First-principles data

According to DFT-r2SCAN, orthorhombic Ba2CuSn3 [Fmmm, orthorhombic] has a bulk modulus of 42 GPa.

At the DFT-r2SCAN level, trigonal K3PaSi2O8 [P-3m1, trigonal] shows a mean Bader basin volume (K) of 20.7 Å³, a mean Bader basin volume (Pa) of 15.7 Å³, a mean Bader basin volume (Si) of 2.8 Å³ and a mean Bader basin volume (O) of 17.9 Å³.

According to r2SCAN+rVV10, triclinic LiBi2Cl7 [P-1, triclinic] has a volume of 27.9 Å³/atom.

According to DFT-r2SCAN, rhombohedral Sc2Mn2Ni15 [R-3m, rhombohedral] has a mean Bader charge (Sc) of 1.68 e, a mean Bader charge (Mn) of 0.60 e and a mean Bader charge (Ni) of -0.30 e.